Calculated properties

formula, symmetry, case, functional, average volume per atom [Å^3/atom]
Tl3OI, Pm-3m, -, GGA-PBEsol, 28.4
Ba3Sc4O9, R-3, +4.5% biaxial strain parallel to (11-20), rigid-ion Morse (force field), 15.5